DFT results

| compound | space group | theory | remark | energy of mixing from SnGe2Si9 and SnC2Si9 in the Cm structure [meV/atom] |
|---|---|---|---|---|
| SnGeCSi9 | Cm | DFT (r2SCAN) | doubtful: the cell and its end members may not have kept one structure | -13.15 |